First-principles data

- gallium mononitride (GaN) (space group P6₃mc, #186), wurtzite structure, in compression along [2-1-10], other stresses relaxed: r²SCAN (remark: past the first instability in r2SCAN) shortest Ga–N bond length at peak stress among bonds present in the unstrained crystal 1.91 Å, maximum Ga–N bond length at peak stress (bonds as defined in the unstrained crystal) 1.91 Å